Simulation summary

Task: estimate the r2SCAN+rVV10 result for wurtzite AlSb (#186).
Answer: magnetic moment 0.00 Bohr magnetons per atom

Task: estimate the r²SCAN result for RbNaDy2O4 (P63mc).
Answer: hydrogenic donor binding energy 45.54 meV, donor Bohr radius 11.2 Å and static relative permittivity ε<sub>r</sub> screening a point charge 14.0

Q: What does HSE give for MgBeF<sub>4</sub> (#141)?
A: The calculated smallest direct band-gap energy E<sub>g</sub>,dir is 10.35 eV.

Q: What does r²SCAN give for the (10-11) facet of ordered Sc<sub>3</sub>In<sub>0.5</sub>Ga<sub>0.5</sub> (#187)?
A: The E<sub>surf</sub> is 1.38 J m⁻².